{"formula": "ZnZrNb2O8", "sg": "P2, #3", "xc": "r2SCAN+rVV10, averaged at 300 K", "average effective mass of holes [m₀]": 3.17}
{"formula": "Al4GeC4", "sg": "P63mc, #186", "xc": "r2SCAN, without spin-orbit coupling, averaged at 300 K, over all directions", "average effective mass of holes [m₀]": 2.04}
{"formula": "BaY2S4", "sg": "Pnma, #62", "xc": "r2SCAN, averaged at 300 K, over all directions", "average effective mass of holes [m₀]": 1.03}
{"formula": "Sr2GaSbO6", "sg": "C2/m, #12", "xc": "r2SCAN+rVV10, without spin-orbit coupling, averaged at 300 K, over all directions", "average effective mass of holes [m₀]": 1.59}
{"formula": "ordered Cd0.25Zn0.75Se", "sg": "P-43m, #215", "xc": "r2SCAN, averaged at 300 K, over all directions", "average effective mass of holes [m₀]": 0.75}
{"formula": "ordered Mg0.8Hg0.2S", "sg": "R3m, #160", "xc": "r2SCAN, averaged at 300 K, over all directions", "average effective mass of holes [m₀]": 1.07}
{"formula": "Ga2GeS", "sg": "I-42d, #122", "xc": "a calculation of effective masses (r2SCAN on HSE06's structure, without spin-orbit coupling)", "average effective mass of holes [m₀]": 0.76, "smallest principal effective mass of holes [m₀]": 0.68, "m_h* along the heaviest direction [m₀]": 0.81, "hole DOS mass [m₀]": 1.66, "splitting between the top two valence bands at the VBM [eV]": 0.11, "minimum VB1–VB2 splitting over states near the VBM [eV]": 0.02}
{"formula": "ilmenite NaBiO3", "sg": "R-3, #148", "xc": "r2SCAN, averaged at 300 K, over all directions", "average effective mass of holes [m₀]": 12.62}
{"formula": "stannite CuZn2InS4", "xc": "r2SCAN, averaged at 300 K, over all directions", "average effective mass of holes [m₀]": 1.07}
{"formula": "Cs2Zn3SnP4", "sg": "Cm, #8", "xc": "r2SCAN+rVV10, averaged at 300 K", "average effective mass of holes [m₀]": 0.46}
{"formula": "BaS3", "sg": "P-421m, #113", "xc": "r2SCAN+rVV10, averaged at 300 K", "average effective mass of holes [m₀]": 1.51}
{"formula": "ScInS3", "sg": "I41/amd", "xc": "r2SCAN+rVV10, without spin-orbit coupling, averaged at 300 K, over all directions", "average effective mass of holes [m₀]": 2.90}
{"formula": "orthorhombic perovskite TbFeO3", "xc": "r2SCAN+U+rVV10, without spin-orbit coupling, averaged at 300 K, over all directions", "average effective mass of holes [m₀]": 2.47}
{"formula": "CsCd(NO3)Br2", "sg": "P63/mmc, #194", "xc": "r2SCAN+rVV10, averaged at 300 K", "average effective mass of holes [m₀]": 4.58}
{"formula": "1T-HfS2", "xc": "a calculation of effective masses (r2SCAN on HSE06+D3's structure, without spin-orbit coupling)", "average effective mass of holes [m₀]": 0.65, "smallest principal effective mass of holes [m₀]": 0.26, "m_h* along the heaviest direction [m₀]": 2.49, "hole DOS mass [m₀]": 1.65, "splitting between the top two valence bands at the VBM [eV]": 0.28, "minimum VB1–VB2 splitting over states near the VBM [eV]": 0.25}
{"formula": "TlGaF6", "sg": "R-3, #148", "xc": "r2SCAN+rVV10, averaged at 300 K", "average effective mass of holes [m₀]": 4.07}
{"formula": "AlAsO4", "sg": "I-4", "xc": "r2SCAN+rVV10, averaged at 300 K", "average effective mass of holes [m₀]": 13.99}
{"formula": "BiAuW2O8", "sg": "C2/m, #12", "xc": "r2SCAN+rVV10, averaged at 300 K", "average effective mass of holes [m₀]": 2.51}
{"formula": "CuIn2AsTe2", "sg": "I-4m2, #119", "xc": "r2SCAN+rVV10, without spin-orbit coupling, averaged at 300 K, over all directions", "average effective mass of holes [m₀]": 0.47}
{"formula": "Ba3Sc2O6", "sg": "I4/mmm, #139", "xc": "r2SCAN+rVV10, without spin-orbit coupling, averaged at 300 K, over all directions", "average effective mass of holes [m₀]": 1.61}
{"formula": "ordered Ga1.5Al0.5O3", "sg": "R-3, #148", "xc": "r2SCAN+rVV10, averaged at 300 K", "average effective mass of holes [m₀]": 4.04}
{"formula": "AgCd2GaS4", "sg": "Pmn21, #31", "xc": "r2SCAN+rVV10, averaged at 300 K", "average effective mass of holes [m₀]": 1.09}
{"formula": "orthorhombic LaLuO3", "xc": "r2SCAN+rVV10, averaged at 300 K", "average effective mass of holes [m₀]": 1.97}
{"formula": "Ba2SbH", "sg": "P4/nmm, #129", "xc": "r2SCAN+rVV10, without spin-orbit coupling, averaged at 300 K, over all directions", "average effective mass of holes [m₀]": 0.42}
{"formula": "ordered Mg0.2Zn0.8O", "sg": "P3m1, #156", "xc": "r2SCAN, averaged at 300 K, over all directions", "average effective mass of holes [m₀]": 2.18}
{"formula": "Ag2SiF6", "sg": "C2/m, #12", "xc": "r2SCAN+rVV10, averaged at 300 K", "average effective mass of holes [m₀]": 11.61}
{"formula": "CaGeSe2", "sg": "Pm", "xc": "r2SCAN+rVV10, without spin-orbit coupling, averaged at 300 K, over all directions", "average effective mass of holes [m₀]": 0.36}
{"formula": "Hf(CN2)2", "sg": "Pbcn", "xc": "r2SCAN, averaged at 300 K, over all directions", "average effective mass of holes [m₀]": 1.27}
{"formula": "CsTbS2", "sg": "P63/mmc, #194", "xc": "r2SCAN, averaged at 300 K, over all directions", "average effective mass of holes [m₀]": 1.33}
{"formula": "Li4Hf3S8", "sg": "R-3m, #166", "xc": "r2SCAN+rVV10, without spin-orbit coupling, averaged at 300 K, over all directions", "average effective mass of holes [m₀]": 1.05}
{"formula": "ordered CaCd0.5Zn0.5S2", "sg": "I-42m, #121", "xc": "r2SCAN, averaged at 300 K, over all directions", "average effective mass of holes [m₀]": 2.50}
{"formula": "BiGeTe3", "sg": "R-3", "xc": "r2SCAN+rVV10, without spin-orbit coupling, averaged at 300 K, over all directions", "average effective mass of holes [m₀]": 0.54}